Calculated properties

Formula  Space group  Functional  Remark  Largest atomic moment [μB]  Magnetisation [T]  Size of the spin polarisation at Fermi level [%]
Co3Be2Si  Fd-3m  DFT (r2SCAN)  the magnetic order is undecided  1.53  0.83  25